* Si2CGe (space group Pmm2), point defect N(C), 1 of 8 replaced: r²SCAN a-axis lattice constant 3.230 angstrom, lattice parameter b 3.715 angstrom, cell parameter along the c axis 5.132 angstrom, ⟨d_NN⟩ (dopant site, 4-fold coordination) 2.036 angstrom, relative change in volume per atom -0.820 %
* Ni5Co4Fe3 (space group Pmm2), point defect Au(Co) (site 1 of 4), Au doping level: 25%: GGA-PBEsol a-axis lattice constant 3.548 angstrom, lattice parameter b 3.522 angstrom, cell parameter along the c axis 10.71 angstrom, ⟨d_NN⟩ (dopant site, 12-fold coordination) 2.579 angstrom, relative change in volume per atom 5.507 %
* InF3 (space group R-3m): GGA-PBEsol a-axis lattice constant 5.861 angstrom, cell parameter along the c axis 7.183 angstrom, calculated density 4.005 g cm⁻³, mean nearest-neighbour distance 2.073 angstrom, mean bond length at the In site for 6-fold coordination 2.073 angstrom [experiment: InF3 (hexagonal, R-3c): density = 4.39 g/cm³ (298 K)]
* ordered Hg0.75Zn0.25Se0.5Te0.5 (space group Pm): GGA-PBEsol a-axis lattice constant 7.614 angstrom, lattice parameter b 4.380 angstrom, cell parameter along the c axis 7.648 angstrom, calculated density 7.466 g cm⁻³, mean nearest-neighbour distance 2.628 angstrom, β (conventional cell) 109.6 degrees
* Sn2GeSeTe2 (space group P3m1): GGA-PBEsol a-axis lattice constant 4.263 angstrom, cell parameter along the c axis 10.63 angstrom
* PtPd3Te4 (space group P-3m1): GGA-PBEsol a-axis lattice constant 4.168 angstrom, cell parameter along the c axis 11.22 angstrom, calculated density 10.07 g cm⁻³, mean nearest-neighbour distance 2.779 angstrom, minimum atomic pair distance r_min 2.773 angstrom
* TiCs2BrICl4 (space group I4mm): LDA a-axis lattice constant 7.392 angstrom, cell parameter along the c axis 9.629 angstrom, calculated density 4.180 g cm⁻³, mean nearest-neighbour distance 2.655 angstrom, minimum atomic pair distance r_min 2.317 angstrom
* ordered Si0.5Sn0.5 (space group P-6m2): r²SCAN a-axis lattice constant 4.231 angstrom, cell parameter along the c axis 6.993 angstrom, calculated density 4.496 g cm⁻³, mean nearest-neighbour distance 2.485 angstrom, minimum interatomic distance excluding H atoms 2.369 angstrom